First-principles data

compound  space group  theory  magnetic moment per atom [Bohr magnetons per atom]
chromium platinum arsenide (CrPt$_{5}$As)  P4/mmm  DFT-r2SCAN  0.49
intermetallic TiV$_{4}$Ir$_{5}$  Pmma  DFT-r2SCAN  0.07